crystal & space group & case & theory & result \\
\hline
MnCrIr$_2$O$_5$F$_3$ & #14 & - & r2SCAN+U & crystal density 7.87 g/cc; decomposition energy (negative if stable) 31 meV/atom; D(E$_F$) 0.26 per eV per atom \\
zinc iron molybdenum oxide Zn$_2$Fe$_3$MoO$_8$ & #8 & - & HSE06 hybrid DFT & calculated lowest direct bandgap 1.44 eV; crystal density 5.67 g/cc \\
silver calcium fluoride AgCaF$_5$ & #15 & nonmagnetic calculation & r2SCAN meta-GGA & ΔE$_f$ -2.47 eV/atom \\
sodium cobalt oxide Na$_2$CoO$_3$ & #36 & - & HSE06 hybrid DFT & net magnetic moment μ 0.00 Bohr magnetons per atom \\
cesium titanium oxide CsTiO$_2$ & #227 & - & r2SCAN meta-GGA & largest site-resolved magnetic moment 0.61 μ_B; magnetic polarization J 0.14 T; abs((N_↑ − N_↓)/(N_↑ + N_↓)) at E$_F$ 91 %; energy by which FM order is favored over the best competing order 45 meV per magnetic atom \\
LiOH·3H$_2$O & #8 & - & r2SCAN+rVV10 & net magnetic moment μ 0.00 Bohr magnetons per atom \\
MnMo2O7 & P-6m2 & - & r2SCAN meta-GGA & crystal density 2.77 g/cc; cohesive energy per atom 5.48 eV/atom \\
CaEu3Si2O8 & P-3m1 & - & r2SCAN meta-GGA & calculated lowest direct bandgap 0.68 eV \\
thorium cobalt boride ThCo$_4$B & #191 & - & r2SCAN meta-GGA & crystal density 10.49 g/cc; decomposition energy (negative if stable) 33 meV/atom; cohesive energy per atom 5.38 eV/atom; D(E$_F$) 0.84 per eV per atom \\
ytterbium vanadium oxide Yb$_2$VO$_4$ & #138 & - & a learned potential, harmonic, on a structure that the potential relaxed and DFT didn't & lowest zone-center optical phonon frequency (MLIP, imaginary shown as negative) 44 1/cm; highest zone-centre mode wavenumber from an ML force field neglecting LO/TO splitting 715 1/cm; phonon ω$_{min}$ over cell-doubling q (ML potential, < 0 if imaginary) 29 1/cm; most negative phonon frequency (MLIP, 0 if no imaginary modes) 0 1/cm; highest phonon frequency from a machine-learned interatomic potential 716 1/cm; MLIP-predicted mean phonon wavenumber 300 1/cm \\
cesium mercury palladium fluoride Cs$_2$HgPdF$_6$ & #139 & nonmagnetic calculation & r2SCAN meta-GGA & V/N 19.4 Å³/atom \\
cesium tin telluride Cs$_2$Sn$_2$Te$_3$ & #199 & - & HSE06 hybrid DFT & calculated lowest direct bandgap 1.26 eV \\
PbSbO$_2$I & #107 & nonmagnetic calculation & vdW-DF-cx & ΔE$_f$ -1.12 eV/atom \\
potassium molybdenum chloride K$_3$MoCl$_5$ & #63 & - & r2SCAN+U+rVV10 & largest site-resolved magnetic moment 2.89 μ_B; magnetic polarization J 0.00 T; energy by which FM order is favored over the best competing order -28 meV per magnetic atom \\
CsCl-type NiBe & - & - & r2SCAN meta-GGA & V/N 8.7 Å³/atom \\
cesium cobalt oxide Cs$_3$Co$_4$O$_8$ & #3 & - & r2SCAN+U & V/N 18.9 Å³/atom \\